DFT results

Formula  System  Functional  Remark  Ga 1s BE shift (initial state only) vs. mean Ga BE of the defect-free film [eV]  Defect-induced initial-state shift in the Ga 1s binding energy of the same atom [eV]
a-InGaZnO4 (low density, 5.53 g/cc)  Ga atom (neighbours O at 1.84, 1.85 and 1.89 Å; H at 1.58 Å; nearest metal Zn at 3.01 Å; 1.58 Å from the defect) at an O vacancy holding one H (charge -1; as H on metal; the missing O was bonded to 2 In and 1 Ga; nearest metals Ga at 2.0 Å, In at 2.6 Å, In at 2.9 Å, Ga at 2.9 Å and Zn at 3.3 Å)  r²SCAN  not checked against measurements; a learned potential made the glass; metals trap two of the electrons, and in HSE06 such forms are almost never as stable as charge +1; without the cell's charged background, about 0.2 eV higher per unit of positive charge; with the core hole its sign may differ  -0.04  0.26
amorphous Ga2O3  Ga atom (bonded to 4 O; 3.79 Å from the defect) at an O vacancy (charge +2; the missing O was bonded to 3 Ga; nearest metals Ga at 2.2 Å, Ga at 2.3 Å, Ga at 2.7 Å, Ga at 3.3 Å and Ga at 3.8 Å)  r²SCAN  not checked against measurements; a learned potential made the glass; without the cell's charged background, about 0.2 eV higher per unit of positive charge; with the core hole its sign may differ  -0.10  0.58